Computed values

SiO2 on biaxially strained Si0.75Ge0.25(001) (in-plane lattice constant of Si), Si dangling bond (backed by two Si and one Ge, a centre of the Pb family) with N in place of the Si near the interface, at a depth of 0.9 Å in the Si0.75Ge0.25 from interface 1
functional: HISS
remark: one site in one model; not checked against measurements
passivation reaction energy (negative if exothermic) exchanging atoms with N2 molecules and Si (Fermi level at mid-gap of Si0.75Ge0.25): -1.51 eV

inward diffusion of H at the Co/Si-terminated CoSi2(110) surface, the most weakly bound atom of an adsorbed layer of 9.9 H atoms/nm² (8 per cell), with the others left on the surface, from its most stable site on the surface to that up to 2.15 Å deep
functional: r²SCAN+rVV10 on rescaled rev-vdW-DF2 geometries
remark: not checked against measurements; metastable, as a structure with another adatom moved lies lower; the saddle leads to a state with another adatom moved
ZPE-uncorrected overall barrier: 1.44 eV